Computed values

* Pb6ZnMgS8 (space group P-1): SOGGA11-X (remark: doubtful: it includes the strain energy of another functional's geometry) formation energy referenced to the C2/m phases of MgPb3S4 and ZnPb3S4 1.169 meV per atom